Computed values

[DD-r2SCAN] monoclinic HfO2, Au on the Hf site, net spin moment: 0 μB for charge +1, 1 μB for charge 0, metastable defect configuration for charge 0 (remark: one charge is never the lowest (negative U); such values missed their lab check): energy released on relaxing charge state +1 from the equilibrium geometry of charge state 0 to its own = 1.29 eV, Huang–Rhys factor S for relaxation in charge state +1 from the geometry of charge state 0 = 25, effective vibrational energy ħΩ of the charge +1 state along the +1/0 configuration coordinate = 46 meV, energy released on relaxing charge state 0 from the equilibrium geometry of charge state +1 to its own = 1.37 eV, Huang–Rhys factor S for relaxation in charge state 0 from the geometry of charge state +1 = 31, effective vibrational energy ħΩ of the charge 0 state along the +1/0 configuration coordinate = 39 meV
[HSE] low quartz (SiO2), F on the O site, overall spin moment 0 μB when the defect charge is +1, 1 μB when it is 0 (remark: one charge is never the lowest (negative U); such values missed their lab check): energy released on relaxing charge state +1 from the equilibrium geometry of charge state 0 to its own = 3.22 eV
[HISS] beta-Si3N4 (P63/m), B on Si's site next to interstitial H, net spin 0 μB at charge 0 and 1 μB at charge -1, in a metastable form at charge 0 (remark: a lower electronic state was found; one charge is never the lowest (negative U); from an extrapolated curve; such values missed their lab check): energy released on relaxing charge state -1 from the equilibrium geometry of charge state 0 to its own = 2.57 eV